Computed values

At the vdW-DF-cx level, BiInS$_{2}$Se (space group P2$_{1}$/m) shows a density of 5.97 g/cm³ and an energy above competing phases of 41 meV/atom.

According to r²SCAN, trigonal DyAl2Si2 (space group P-3m1, trigonal) has a density of 4.55 g/cm³, an energy above competing phases of -6 meV/atom and a states at Fermi level of 0.30 per eV per atom.

According to r2SCAN+rVV10, PbSe$_{3}$ (space group P2$_{1}$/m) has a density of 6.25 g/cm³, an energy above competing phases of 93 meV/atom and a cohesive energy of 3.04 eV/atom.

According to r²SCAN, Tc4Al3 (space group I4/mmm) has a density of 8.05 g/cm³, an energy above competing phases of 30 meV/atom, a cohesive energy of 5.57 eV/atom and a states at Fermi level of 0.37 per eV per atom.

According to r2SCAN+rVV10, Cd$_{4}$S$_{3}$Te (space group P$\bar{4}$3m) has a density of 5.13 g/cm³, an energy above competing phases of 33 meV/atom and a cohesive energy of 2.82 eV/atom.

According to r²SCAN, Ba$_{4}$O$_{6}$Sn (space group R$\bar{3}$c) has a density of 6.36 g/cm³, an energy above competing phases of 32 meV/atom and a cohesive energy of 5.22 eV/atom.

According to vdW-DF-cx, I-copper tungsten selenide has a density of 6.45 g/cm³ and an energy above competing phases of 49 meV/atom.

According to r²SCAN, As$_{2}$Pd$_{7}$Sb (space group I4/mmm) has a density of 10.19 g/cm³, an energy above competing phases of 20 meV/atom, a cohesive energy of 4.08 eV/atom and a states at Fermi level of 0.51 per eV per atom.

According to r²SCAN, O$_{4}$VZn$_{2}$ (space group Imma) has a density of 5.53 g/cm³, an energy above competing phases of 25 meV/atom and a cohesive energy of 4.75 eV/atom. Measurements on O4VZn2 (Fd-3m) find a density of 5200 kg/m³.

According to r2SCAN+rVV10, boron subarsenide (space group R$\bar{3}$m) has a density of 3.61 g/cm³, an energy above competing phases of -178 meV/atom and a cohesive energy of 6.05 eV/atom. Measurements on B6As (R-3m) find a density of 3.583 g/cm³ (boron carbide type, rhombohedral, 300 K, X-ray).

At the r2SCAN+rVV10 level, Ag$_{11}$La$_{3}$ (space group Immm) shows a density of 8.76 g/cm³, an energy above competing phases of 42 meV/atom, a cohesive energy of 3.60 eV/atom and a states at Fermi level of 0.52 per eV per atom.

At the r2SCAN+D3 level, Rb2Te2 (space group P-62m) shows a density of 3.78 g/cm³ and an energy above competing phases of 25 meV/atom.

According to r²SCAN, Al$_{6}$CuLa (space group P4/mmm) has a density of 3.95 g/cm³, an energy above competing phases of 10 meV/atom, a cohesive energy of 4.00 eV/atom and a states at Fermi level of 0.25 per eV per atom.

According to optB86b-vdW, HfTa$_{2}$Te$_{6}$ (space group C2/m) has a density of 8.76 g/cm³, an energy above competing phases of 41 meV/atom and a states at Fermi level of 0.62 per eV per atom.

According to r2SCAN+rVV10, BiScSe$_{2}$ (space group R$\bar{3}$m) has a density of 6.29 g/cm³, an energy above competing phases of 96 meV/atom, a cohesive energy of 4.27 eV/atom and a states at Fermi level of 0.15 per eV per atom.

At the rev-vdW-DF2 level, zirconium silicon telluride (space group P4/nmm) shows a density of 6.28 g/cm³, an energy above competing phases of -48 meV/atom and a states at Fermi level of 0.16 per eV per atom. Measurements on it find a density of 6.309 g/cm³ (tetragonal, X-ray density from lattice parameters).

At the r²SCAN level, Na$_{2}$O$_{7}$Se$_{2}$ (space group P$\bar{1}$) shows a density of 3.41 g/cm³, an energy above competing phases of -12 meV/atom and a cohesive energy of 3.62 eV/atom.

At the r2SCAN+rVV10 level, Mg2PtO4 (space group Imma) shows a density of 6.67 g/cm³, an energy above competing phases of 11 meV/atom and a cohesive energy of 5.04 eV/atom.

According to r2SCAN+U, Cs2LiMnO4 (space group Cmc21) has a density of 4.39 g/cm³ and an energy above competing phases of -2 meV/atom.

According to r2SCAN+U, Cu8Fe2O5(PO4)4 (space group C2/m) has a density of 4.31 g/cm³ and an energy above competing phases of 16 meV/atom.

At the r²SCAN level, dichromium triselenide (space group P$\bar{3}$1c) shows a density of 5.53 g/cm³, an energy above competing phases of -25 meV/atom, a cohesive energy of 3.74 eV/atom and a states at Fermi level of 0.04 per eV per atom. Experiment gives Cr2Se3 (M (monoclinic, I2/m), C2/m) a density of 5.8 g/cm³. Experiment gives Cr2Se3 (phase not stated) a cohesive energy of 3.47 eV per atom (heats of formation).

At the r²SCAN level, GaIn$_{3}$N$_{4}$ (space group Cm) shows a density of 6.74 g/cm³, an energy above competing phases of 47 meV/atom and a cohesive energy of 3.84 eV/atom.

At the r²SCAN level, tetragonal Pr2RuIrSi2 (space group P-4m2, tetragonal) shows a density of 8.39 g/cm³, an energy above competing phases of -2 meV/atom and a states at Fermi level of 0.43 per eV per atom.

According to r²SCAN, AsO$_{5}$P (space group P2$_{1}$2$_{1}$2$_{1}$) has a density of 3.92 g/cm³, an energy above competing phases of -76 meV/atom and a cohesive energy of 4.67 eV/atom.